AgSnAsTe3 (P2_1/m), Si_As center, 12.5% Si by r2SCAN meta-GGA -> a-axis length 8.895 Å, lattice parameter b 4.149 Å, c-axis lattice parameter 9.757 Å, average distance from the dopant site to its 6 nearest neighbors 2.967 Å, volumetric strain based on volume per atom -0.340 %
Cu7Al (Fm-3m), V_Cu[0] center (next to 12 Cu), 32-atom cell, Al-rich by PET-OMAD-S (machine-learned potential) -> ΔEf 0.97 eV
Ba2Cu2Cd2S5(100) slab (C2/m), 13.2 Å film by MACE-MPA-0 (machine-learned potential) -> surface formation energy 0.45 J/m²
Y3TaPd12 (P4/mmm) by DFT (PBEsol) -> average DOS within approximately ±0.4 eV of the Fermi level 0.321 states/eV per atom
CaYPd6 (P-6m2), V_Pd[0] center (site 1 of 2), 24-atom cell, from the pure elements by r2SCAN meta-GGA -> ΔEf 1.16 eV
FePtNi2(100) slab (I4/mmm), 7.3 Å film by HSE06 hybrid DFT (remark: doubtful: the cells may be in different spin or electronic states, so their differences needn't come from the stated change) -> work function φ 4.34 eV
HfZrNb2S8 (C2/m), P_S center (site 1 of 4), 1 in 16 by r2SCAN+rVV10 (remark: doubtful) -> substitution energy 1.57 eV
Ca2SnSe4 (Cmmm), Se_Sn[0] center, 28-atom cell by DFT (PBEsol) -> calculated maximum gap around the Fermi energy 0.727 eV, calculated HOMO-LUMO energy gap ΔEHL 0.727 eV
Hf2PtGa2 (C2/m) by WC -> average DOS within approximately ±0.2 eV of the Fermi level 0.676 states/eV per atom
Zr5Ge4 (P63/mcm), Ti substituting for Zr (7-fold site), 1 in 20 by vdW-DF3-opt2 (remark: doubtful: it includes the strain energy of another functional's geometry) -> substitution energy 0.57 eV
InGa3Te2Se2 (Cm) by HSE06+D3 -> a-axis length 17.14 Å, lattice parameter b 3.975 Å, c-axis lattice parameter 6.898 Å, calculated density 5.259 g/cm³, average nearest-neighbor distance ⟨dNN⟩ 2.546 Å, cell angle beta (conventional cell) 98.00 deg
VCr3Fe10 (Amm2) by MACE-MPA-0 (machine-learned potential) -> shear modulus (VRH average) 88.71 GPa, VRH Young's modulus 226.0 GPa, highest Γ-point phonon frequency of the simulation cell 248.6 1/cm, formation energy referenced to the I4/mmm phases of Cr2Fe5 and V2Fe5 -2.223 meV per atom, Hill-averaged Poisson ratio 0.274, polycrystalline longitudinal elastic wave velocity vl 6.114 km s⁻¹